Calculated properties

YRh₂Sn (101̄0) surface (space group #194), 7.7 Å slab
functional: r2SCAN+D3(BJ)
DOS within ~0.2 eV of EF: 0.751 states/eV per atom

CsUAgSe₃ (1 1 0) surface (space group #63), 12.1 Å slab
functional: DFT (PBEsol)
DOS within ~0.2 eV of EF: 0.991 states/eV per atom
electron spin polarization in an energy window around EF: 100 %
highest spin magnetic moment among all atomic sites: 1.962 Bohr magnetons

La₄YAu₅ (space group #123)
functional: DFT (PBEsol)
DOS within ~0.2 eV of EF: 0.888 states/eV per atom

ZrTiPt₂Si₂ (0 1 0) surface (space group #26), 22.3 Å slab
functional: HSE06 hybrid DFT
DOS within ~0.2 eV of EF: 0.296 states/eV per atom

K2RuBr6 (space group C2/m), (001) surface, 11.8 Å film
functional: vdW-DF
DOS within ~0.2 eV of EF: 0.692 states/eV per atom
electron spin polarization in an energy window around EF: -99.97 %
highest spin magnetic moment among all atomic sites: 1.345 Bohr magnetons

RhNiCuGa, (110)-oriented film, approximately 8 Å thick, with Ag on the outermost Cu sites
functional: r2SCAN meta-GGA
remark: doubtful
DOS within ~0.2 eV of EF: 0.634 states/eV per atom

CaPd₂PAs (space group #107)
functional: rMS-RPBEl
DOS within ~0.2 eV of EF: 0.376 states/eV per atom

HfZr₂CN₂ (0 0 1) surface (space group #139), 13.8 Å slab
functional: MS0
DOS within ~0.2 eV of EF: 0.254 states/eV per atom

Zr₃Al₂O (0 0 1) surface (space group #213), 3.7 Å slab
functional: r2SCAN meta-GGA
DOS within ~0.2 eV of EF: 0.836 states/eV per atom

BaPtBi₃ (0 1 0) surface (space group #31), 19.6 Å slab
functional: r2SCAN meta-GGA
DOS within ~0.2 eV of EF: 0.426 states/eV per atom

MgZrSb, (001)-oriented film, thickness ≈ 7 Å, indices referred to the ordered cell, Zn substituted for the outermost Mg
functional: WC
DOS within ~0.2 eV of EF: 0.480 states/eV per atom

TiSe₂ (space group #194), isolated sheet, 3 layers thick
functional: HSE06+D3(BJ)
DOS within ~0.2 eV of EF: 0.149 states/eV per atom

BaAuSn, (112̄0)-oriented film, slab thickness of about 12 Å
functional: HSE06 hybrid DFT
DOS within ~0.2 eV of EF: 0.419 states/eV per atom

Hf₂Se (space group #194)
functional: MGGAC
DOS within ~0.2 eV of EF: 0.339 states/eV per atom

In₅N₂AsSb₂ (space group #8)
functional: r2SCAN meta-GGA
DOS within ~0.2 eV of EF: 0.112 states/eV per atom

Ba2TaAs3 (space group Cmcm), (100) surface, 19.2 Å film
functional: r2SCAN meta-GGA
remark: doubtful
DOS within ~0.2 eV of EF: 0.293 states/eV per atom